DFT results

a-InGaZnO4 (cooling rate 3 K/ps), O atom (of a hydroxyl; neighbours Ga at 1.96 Å (which has 5 O), In at 2.40 Å (6 O), In at 2.53 Å (4 O), In at 2.57 Å (6 O); H at 1.026 Å; 1.03 Å from the defect) at interstitial H (charge -1; as a hydroxyl; nearest metals In at 2.3 Å, Ga at 2.5 Å, In at 2.5 Å, Ga at 2.8 Å and Zn at 3.0 Å) by HSE06 on r²SCAN geometries (remark: such values missed their lab check; a learned potential made the glass; metals trap two of the electrons, and in HSE06 such forms are almost never as stable as charge +1) => ¹⁷O quadrupole coupling constant (C_Q) -3.66 MHz, asymmetry ηQ of the quadrupole coupling tensor 0.53